Computed values

Calculations on sodium replacing carbon in 4H-SiC (on the 2b site with 4 Si neighbours at a mean 1.88 Å) with DFT-r2SCAN (remark: this charge state isn't settled) yield a distance from the Na atom to its nearest neighbour, Si (charge +3) of 2.27 Å, a displacement of the Na atom from the lattice site (charge +3) of 1.26 Å, a distance from the Na atom to its nearest neighbour, Si (charge +2) of 2.30 Å, a displacement of the Na atom from the lattice site (charge +2) of 1.24 Å, a distance from the Na atom to its nearest neighbour, Si (charge +1) of 2.33 Å and a displacement of the Na atom from the lattice site (charge +1) of 0.95 Å.